## CsCdIBr₂ (space group P4/mmm)
r²SCAN+rVV10 results
magnetic moment: 0.00 μB per atom

## strontium gold hydride (SrAuH) (space group P4/nmm)
r2SCAN meta-GGA results
magnetic moment: 0.00 μB per atom

## Na3Be2(N3)N2 (space group Aea2)
r2SCAN meta-GGA results
magnetic moment: 0.00 μB per atom

## mercury molybdenum oxide (HgMoO₄) (space group C2/c)
HSE06 hybrid DFT results
magnetic moment: 0.00 μB per atom

## BaMg2Al3 (space group P6/mmm)
DFT (PBEsol) results
magnetic moment: 0.00 μB per atom

## pilsenite (Bi₄Te₃) (space group R3̄m)
r²SCAN+D4 results
magnetic moment: 0.00 μB per atom

## sodium cadmium arsenide (NaCdAs) (space group Pnma)
r2SCAN meta-GGA results
magnetic moment: 0.00 μB per atom

## Lu₂Si₂O₇ (space group Fd3̄m)
r2SCAN meta-GGA results
magnetic moment: 0.00 μB per atom